Calculated properties

With HISS, we obtain for titanium aluminium carbide 312 MAX phase a density of states within about 0.4 eV of the Fermi level of 0.216 states/eV per atom.
Calculations on triclinic silver(II) hexafluoroantimonate in P-1 with rVV10 yield a density of states within about 0.4 eV of the Fermi level of 0.263 states/eV per atom.
Calculations on PdNb2S4Se2 in C2/m with HSE06+D3(BJ) yield a density of states within about 0.4 eV of the Fermi level of 0.121 states/eV per atom.
With DFT-LDA, we obtain for CsCl-type MgAg a density of states within about 0.4 eV of the Fermi level of 0.296 states/eV per atom.
With AM05, we obtain for orthorhombic In3SbSe2 in Fmmm a density of states within about 0.4 eV of the Fermi level of 0.339 states/eV per atom.
Calculations on tetragonal ScZrRu2 in I4/mmm with vdW-DF2 yield a density of states within about 0.4 eV of the Fermi level of 0.554 states/eV per atom.
With WC, we obtain for monoclinic TiAlRu2 in C2/m a density of states within about 0.4 eV of the Fermi level of 0.634 states/eV per atom.
With HSE06 hybrid DFT, we obtain for Hf2FeCoAl8 in I4/mmm a density of states within about 0.4 eV of the Fermi level of 0.292 states/eV per atom, a spin polarisation near the Fermi level of 6.16 % and a largest spin moment on one atom of 1.700 μB.
Calculations on NiAs-type CoS in P63/mmc with PBEsol+SOC yield a density of states within about 0.4 eV of the Fermi level of 0.838 states/eV per atom.
Calculations on tetragonal Zr2CN in P4mm with HSE06 hybrid DFT yield a density of states within about 0.4 eV of the Fermi level of 0.208 states/eV per atom.
Calculations on ZrTi4NbN6 in P3m1 with optPBE-vdW yield a density of states within about 0.4 eV of the Fermi level of 0.451 states/eV per atom.
Calculations on orthorhombic HfMoGe in Pnma (+1% strain applied along the [010] axis) with HSE06 hybrid DFT yield a density of states within about 0.4 eV of the Fermi level of 0.322 states/eV per atom, an energy relative to the unstrained cell of 0.715 meV/atom and a uniaxial stress, positive in tension of 1.436 GPa.
With HSE06 hybrid DFT, we obtain for tetragonal TaCo2Ga in I4/mmm a density of states within about 0.4 eV of the Fermi level of 0.251 states/eV per atom, a spin polarisation near the Fermi level of 7.74 % and a largest spin moment on one atom of 1.357 μB.
With DFT (PBEsol), we obtain for cubic Ni2PbO4 in Fd-3m a density of states within about 0.4 eV of the Fermi level of 0.522 states/eV per atom, a spin polarisation near the Fermi level of 41.21 % and a largest spin moment on one atom of 0.860 μB.
With r2SCAN meta-GGA, we obtain for monoclinic Nb6Al2InC3 in Cm a density of states within about 0.4 eV of the Fermi level of 0.352 states/eV per atom, a highest zone-centre vibration of the computed cell of 640.8 cm⁻¹ and an energy of mixing from Nb2InC and Nb2AlC in the R3m structure of 10.71 meV/atom.
Calculations on cubic discandium carbide in Fd-3m with DFT-LDA yield a density of states within about 0.4 eV of the Fermi level of 0.827 states/eV per atom.
With WC, we obtain for orthorhombic Mg3Y6Cu2Ni in Cmmm a density of states within about 0.4 eV of the Fermi level of 0.862 states/eV per atom.
Calculations on D1a WNi4 with DFT-LDA yield a density of states within about 0.4 eV of the Fermi level of 0.983 states/eV per atom.
Calculations on monoclinic YNi in P2_1/m with r2SCAN meta-GGA yield a density of states within about 0.4 eV of the Fermi level of 0.721 states/eV per atom and a highest zone-centre vibration of the computed cell of 183.1 cm⁻¹.
With HSE06 hybrid DFT, we obtain for tetragonal Zr4Ta4AgAu3 in I4mm a density of states within about 0.4 eV of the Fermi level of 0.657 states/eV per atom and an energy of mixing from ZrTaAg and ZrTaAu in the P4/nmm structure of -2.876 meV/atom.
Calculations on monoclinic ordered Ca0.5Sr0.5Au2 in C2/m with BEEF-vdW yield a density of states within about 0.4 eV of the Fermi level of 0.335 states/eV per atom.
Calculations on monoclinic ordered Hf0.5Zr1.5TaN3 in C2 with DFT (PBEsol) yield a density of states within about 0.4 eV of the Fermi level of 0.354 states/eV per atom and a highest zone-centre vibration of the computed cell of 578.0 cm⁻¹.
With DFT (PBEsol), we obtain for cubic Ga4As3N in P-43m a density of states within about 0.4 eV of the Fermi level of 0.188 states/eV per atom and an energy of mixing from GaAs and GaN in the F-43m structure of 201.1 meV/atom.
Calculations on monoclinic Y2InSc3O6 in C2/m with HSE06 hybrid DFT yield a density of states within about 0.4 eV of the Fermi level of 0.257 states/eV per atom, a highest zone-centre vibration of the computed cell of 644.4 cm⁻¹ and an energy of mixing from YScO2 and InScO2 in the R-3m structure of 21.75 meV/atom.